MgGa2S3Se (P1); DFT (PBEsol); volume per atom 22.6 Å^3/atom
YNiC2 (No. 38); DFT (PBEsol); volume per atom 11.8 Å^3/atom
ordered Ge0.875Si0.125 (No. 8); MACE-MPA-0 (machine-learned potential); volume per atom 22.9 Å^3/atom
HfNi5 (No. 65); DFT (PBEsol); volume per atom 11.8 Å^3/atom
Sr2Pb4Te5S (C2/m); MACE-MPA-0 (machine-learned potential); volume per atom 34.8 Å^3/atom
ordered MgSe0.25Te0.75 (No. 6); PBEsol+D3; volume per atom 31.1 Å^3/atom
Ir2CoAl3 (No. 164); SevenNet-l3i5 (machine-learned potential); volume per atom 13.1 Å^3/atom
SrMgAu2Si2 (No. 164); r2SCAN+SOC; volume per atom 20.2 Å^3/atom
La2ScGe2 (No. 71); DFT-LDA; volume per atom 25.0 Å^3/atom
Si5C (No. 156); GFN1-xTB (tight binding); volume per atom 18.3 Å^3/atom
ordered InAs0.4Sb0.6 (No. 44), -4.5% isotropic strain within the (001) plane; PET-OMat-S (machine-learned potential); volume per atom 32.2 Å^3/atom
ordered Sn0.1Ge0.3Si0.6 (No. 160), +2.4% isotropic strain within the (0001) plane; DFT-LDA; volume per atom 22.7 Å^3/atom